Calculated properties

Sr2ZnF6 in I4/mmm / hybrid DFT (HSE06) (remark: doubtful: two programs disagree under PBEsol) / calculated smallest direct gap 8.093 eV
PtPd5As in P4/mmm, +0.75% biaxial strain in the (001) plane / DFT (r2SCAN) / strain normal to the (001) plane -0.911 %